Computed values

crystal & case & theory & remark & binding energy offset of the hafnium 4f7/2 photoemission peak from the substrate's own peak [eV] \\
\hline
amorphous HfO2 surface at a coverage of 6.7 F atoms per nm² & surface Hf atom (bonded to 5 O and F, and to Cl of the adsorbate; 3.4 Å below the adsorbate-free surface's top heavy atom) beside intact adsorbed SiCl4, coverage 0.84 per nm² & HSE06 ΔSCF on r2SCAN+rVV10 geometries & its lab check passed, but had no case like this; one small patch, and a learned potential made the glass; the surface is metastable, as it has a lower form; at best metastable, as a reacted form is lower; less sure for a transition metal in a compound & 0.73 \\